DFT results

Within DFT-r2SCAN, Zr₂AuZn in #123 is found to have a resistivity times mean free path, ρλ (in the basal plane) of 8.747 10⁻¹⁶ Ω m² and a resistivity times mean free path, ρλ (along c) of 12.27 10⁻¹⁶ Ω m².
Cu3AgGe2S4Te2 in P1 was studied in DFT-PBEsol, where its volume equals 21.3 Å³/atom.
Within PBEsol+D3(BJ), Na₂CdBr₄ in #65 is found to have a mean electron mass of 0.33 m_e.
Within DFT-r2SCAN, Gd₃GaO₆ in #146 is found to have a mean electron mass of 0.44 m_e.
Within DFT-HSE06, IrPt₄ in #87 is found to have a density of states within about 0.2 eV of the Fermi level of 1.022 states/eV per atom.
TaVNi₆ in #65 (ε_[100] = +2%, uniaxial) was studied in MN15-L, where its density of states within about 0.2 eV of the Fermi level equals 0.491 states/eV per atom.
RbNaMg2As2 in P4mm was studied in DFT-HSE06, where its calculated band gap equals 1.49 eV.
Within DFT-r2SCAN, Y₂O₃ in #12 (cell parameters taken from Nd₂O₃) is found to have a highest zone-centre vibration of the computed cell of 536.8 cm⁻¹.
Within DFT-PBEsol, VFeSb in #216 (uniaxial strain ∥ [001]: +1.5%, transverse dimensions constant) is found to have an energy relative to the unstrained cell of 3.216 meV/atom and a uniaxial stress, positive in tension of 4.416 GPa.
Sr₃AlO in #221 was studied in PBEsol+D3(BJ), where its density of states within about 0.2 eV of the Fermi level equals 1.030 states/eV per atom.
HfZr₃Cu₂ in #99 was studied in DFT-r2SCAN, where its phonon-limited resistivity at 300 K equals 35.4 μΩ cm.
BaCaZnTe₃ in #63 (sheared by +4.5% between the [001] and [100] axes) was studied in DFT-r2SCAN, where its lowest optical phonon at the zone centre (negative if imaginary) equals 29.27 cm⁻¹, its mean electronic relative permittivity equals 6.402 and its long-wavelength refractive index (mean over directions) equals 2.530.